Crystal  Space group  Case  Method  Remark  Result
HfPt<sub>2</sub>Se<sub>5</sub>Te  P3m1, No. 156  -2.4% biaxial strain in the (0001) plane  r2SCAN+D3(BJ)  -  strain energy 13.08 meV/atom; mean in-plane stress σ<sub>∥</sub> (positive = tensile) -3.752 GPa
SrCuO<sub>2</sub>  Cmcm, No. 63  -3% biaxial strain in the (010) plane  r²SCAN  -  strain energy 14.17 meV/atom; mean in-plane stress σ<sub>∥</sub> (positive = tensile) -5.562 GPa
Ba<sub>3</sub>In<sub>2</sub>O<sub>6</sub>  I4/mmm, No. 139  -2% biaxial strain in the (110) plane  MACE-MPA-0 (machine-learned potential)  -  strain energy 8.191 meV/atom; mean in-plane stress σ<sub>∥</sub> (positive = tensile) -3.759 GPa
wurtzite ZnSe  P63mc  -4.5% biaxial strain in the (10-10) plane  r2SCAN+D4  -  strain energy 35.53 meV/atom; mean in-plane stress σ<sub>∥</sub> (positive = tensile) -5.738 GPa
LiO  P-62m  +2% uniaxial strain along [1-100]  optB88-vdW  -  strain energy 1.541 meV/atom; uniaxial stress (tension positive) 2.844 GPa
InGaAs2  Cm  +1.5% biaxial strain in the (001) plane  DFT-LDA  -  strain energy 3.809 meV/atom; mean in-plane stress σ<sub>∥</sub> (positive = tensile) 1.597 GPa
Au<sub>2</sub>AsPO<sub>8</sub>  C2, No. 5  +3.6% uniaxial strain along [010], other dimensions held  SCAN+rVV10  doubtful: it relaxed to a cell whose proportions differ from the given one's by over 8%  strain energy 0.780 meV/atom; uniaxial stress (tension positive) 0.932 GPa
CoPt<sub>3</sub>  Pm-3m, No. 221  -3% biaxial strain in the (001) plane  MEAM (force field)  -  strain energy 23.05 meV/atom; mean in-plane stress σ<sub>∥</sub> (positive = tensile) -9.244 GPa